Simulation summary

- the gas-phase reaction Si(NMe2)3(OSiH3) → Si(NMe2)3 + OSiH3: a collision-limit estimate on CCSD(T)//PBE0-D3(BJ) (remark: not checked against measurements) maximum possible log10 k∞ at 200 °C, k∞ in s⁻¹ -45.6, maximum possible log10 k∞ at 300 °C, k∞ in s⁻¹ -34.2, maximum possible log10 k∞ at 400 °C, k∞ in s⁻¹ -26.2
- RuAl(110) / cubic 3C-SiC(111) (Si-terminated) coincidence interface containing interstitial C, interfacial solute density of one atom per 1.64 nm², 13:20 surface cells in coincidence at 16.1°, SiC side strained by 0.8% and -1.3%: r2SCAN (remark: not checked against measurements; an idealized interface, with no sites tried inside the SiC; the host has moments that may be an artifact) ΔEFS of an interstitial solute, bulk RuAl site to RuAl fracture surface (negative if bound) -1.04 eV
- monoclinic ZrO2, fluorine–hydrogen defect pair (F_i–H_i), charge -1, spin 1/2, about C1 symmetry, nucleus: Zr with 7 O at 2.06 to 2.28 Å, 3.34 Å from the atom with the most spin: PBEsol on HSE06 geometries (remark: this charge is never the stable one) site spin magnetisation (Voronoi-cell integration) 0.043 electrons
- amorphous gallium zinc oxide with an atomic Ga:Zn ratio of 1:5, Ga atom (neighbours O at 1.84, 1.93, 1.94, 1.98 and 2.11 Å; nearest metal Zn at 2.91 Å; 4.17 Å from the defect) at interstitial H (charge 0; as H on metal; nearest metals Zn at 1.7 Å, Zn at 1.8 Å, Zn at 3.0 Å, Zn at 3.1 Å and Zn at 3.3 Å): HSE06 on r2SCAN geometries (remark: a learned potential made the glass; this method's Ga and In couplings were 30 to 70% too small in two measured radicals; the isotropic part lacks core polarization; this form is never the stable one in HSE06) isotropic average Tr(A)/3 of the ⁶⁹Ga hyperfine tensor -27.3 MHz, principal value of A(⁶⁹Ga) with the smallest magnitude -24.8 MHz, ⁶⁹Ga hyperfine principal value (intermediate in magnitude) -28.4 MHz, gallium-69 principal hyperfine parameter A of largest magnitude -28.6 MHz
- otherwise H-saturated Si(001)(2×1), reaction SiH3CH3(g) → SiH3* + CH3* (dissociative adsorption) at the two atoms of one dimer (bare Si and bare Si), 2.36 nm² supercell: transition-state theory on HSE06-D3(BJ)//r2SCAN+rVV10 with a ωB97M-V cluster correction (remark: r2SCAN+rVV10 missed its lab check on barriers) lg(k/s⁻¹), adsorbed state → TS, at 800 °C 6.2, lg(k/s⁻¹), adsorbed state → TS, at 1000 °C 7.2
- ordinary Si–Si bond with additional Cl in the vicinity of the interface of SiO2 with (001) silicon (model 2), at a depth of 1.9 Å in the Si from interface 1: HISS (remark: one site in one model; the passivant doesn't stay bonded at the defect; not checked against measurements) E_bind (isolated Cl atom reference, EF = E_CBM(Si), > 0 if bound) 2.09 eV
- monoclinic ordered Sc0.125Al0.875N (space group No. 8), arsenic interstitial (As_i), ordered alloy: HSE06 (remark: a lower state may be missing; an unsure finite-size correction; the host's gap may be too narrow; this method missed its lab check) E(+5/+3) - E_VBM 1.38 eV, E_CBM - E(+5/+3) 4.00 eV
- the gas-phase reaction Hf(OMe)3(OtBu) → Hf(OMe)3 + OtBu: ωB97M(2)//PBE0-D3(BJ) (remark: not checked against measurements) BDE at 298 K 498.7 kJ/mol
- gas-phase reaction Ru(tmm)(CO)2 + Si(OH)3(Si(OH)3) → Ru(Si(OH)3)2(tmm)(CO)2, second reactant: a molecular model of an oxygen vacancy, which is an Si-Si bond; surface modeled: silica; tmm: trimethylenemethane: r2SCAN-D4//ωB97X-D3(BJ) (remark: not checked against measurements) ΔH‡ (298 K, singlet path, vs. separated reactants) -30.8 kJ/mol
- amorphous phase of In-Ga-Zn-O with 3:2:1 cation stoichiometry, Ga atom (neighbours O at 1.81, 1.85, 1.90 and 1.90 Å; nearest metal In at 2.95 Å; 3.76 Å from the defect) at an O vacancy (charge +2; the missing O was bonded to 2 In and 2 Ga; nearest metals In at 2.2 Å, Ga at 2.2 Å, Ga at 2.3 Å, In at 2.4 Å and In at 3.0 Å): r2SCAN ΔSCF (remark: not checked against measurements; a learned potential made the glass; includes a lasting rearrangement of the glass; without the cell's charged background, about 0.2 eV higher per unit of positive charge) Ga 2p core-level binding energy shift relative to the Ga average in the defect-free film 0.75 eV
- Dy-substituted wurtzite GaN (8.33% cation-site substitution), zero external stress, single Ga44Dy4N48 SQS cell, lowest-lying free (unconstrained) switching path found, 48-f.u. cell: PBEsol (remark: not checked against measurements) polarization switching barrier 95.9 meV per formula unit
- a-TiO2 slab with 4.1 surface OH per nm², HfCl4 adsorbed on a full inhibitor layer of acetylacetone (enol) (bound by Hacac + OH* → C5H7O2* + H2O; 2.0 per nm²), less one molecule per cell,, cell footprint 1.46 nm², gas pressure set to 10 Pa: transition-state theory on ωB97M-V//r2SCAN+rVV10 (remark: not checked against measurements; a better pose may have been missed; one patch of a glass that a learned potential made; with estimated vibrations) log10 of the equilibrium fractional coverage of the molecular (non-dissociated) precursor state at 250 °C, ignoring its reactions 0.0
- a single Mo adatom on bare θ-TaN(0001), ending in Ta: RPBE (remark: the same calculation in r2SCAN+rVV10 missed its lab check on barriers) hopping diffusion barrier E_hop along the lowest-barrier direction 0.277 eV
- Mg-substituted wurtzite ZnO (50% cation-site substitution), (0001) thin film, in-plane biaxial strain +2%, one Zn24Mg24O48 quasirandom supercell, homogeneous ferroelectric switching along the path through the planar h-BN-like configuration: r2SCAN (remark: the same calculation in r2SCAN+rVV10 missed its lab check; real films switch at far lower fields) ideal coercive field from the steepest point of the switching energy profile, forward 11.3 MV/cm, intrinsic coercive field from max. dE/dP along the path, backward switching 11.3 MV/cm
- isolated system of one neutral molybdenum atom and one neutral cadmium atom, lowest-energy state found, with respect to the isolated atoms: scalar-relativistic PBE0 (remark: not checked against measurements) potential energy of interaction with the atoms 1.4 Å apart 43.93 eV, potential energy of interaction with the atoms 1.5 Å apart 30.46 eV, potential energy of interaction with the atoms 1.6 Å apart 20.98 eV, potential energy of interaction with the atoms 1.8 Å apart 10.06 eV, potential energy of interaction with the atoms 2 Å apart 4.524 eV, potential energy of interaction with the atoms 2.2 Å apart 1.820 eV
- monoclinic Al7BN8 (space group No. 8), tantalum replacing aluminum (Ta_Al), ordered alloy, Wyckoff position 4b, coordinated by 4 N at an average distance of 1.90 Å: r2SCAN (remark: the spin is unsure) number of singly occupied orbitals in the +2 charge state 0.0, number of singly occupied orbitals in the +1 charge state 1, number of singly occupied orbitals in the 0 charge state 0.0, number of singly occupied orbitals in the -1 charge state 1, number of singly occupied orbitals in the -3 charge state 1, m_loc(Ta), q = +1, PAW-sphere projection 0.47 Bohr magnetons